crystal & case & theory & remark & free energy difference at 25 °C between the two points that fix the ωB97M-V barrier (upper minus lower) [kJ mol⁻¹] \\
\hline
aqueous cleavage of the Hf-O bond of Hf(OH)3-OAl(OH)2(H2O) (a cluster model of doped or mixed HfO2) by F⁻ & 3 added explicit waters, c(etchant) = 1 mol/L, via initial addition of the new group to the metal & B3LYP-D4/C-PCM & this method missed its lab check; the metal has fewer neighbors than in many solids, so may react far more easily than its film; the metal may hold too few waters; ωB97M-V's barriers on metals are below measured ones; forms with a further bridge, which can be much lower, were left out & 59.0 \\
aqueous cleavage of the Si-O bond of Si(CH=CH2)(CH3)2-OSiH3 (a cluster model of a silylated oxide or low-k film) by HF & 3 additional explicit water molecules, 1 M etchant, associative mechanism & B3LYP-D4/C-PCM & this method missed its lab check & 112.0 \\
cleavage of the Si–O bond by HF in water for the Si(OH)₂F-OSi(OH)₃ cluster model of SiO₂ & 4 additional explicit water molecules, 1 M etchant, associative mechanism & B3LYP-D4/C-PCM & this method missed its lab check & 33.3 \\
Ge–Si oxidation by H₂O₂(aq) in SiGe modeled as the GeH₂(SiH₃)-SiH₃ cluster & no supplementary explicit waters, 1 mol·L⁻¹ etchant, one-step oxidation pathway & B3LYP-D4/C-PCM & this method missed its lab check; ωB97M-V's barriers for Ge and SiGe are far above those from measured etch rates & 166.9 \\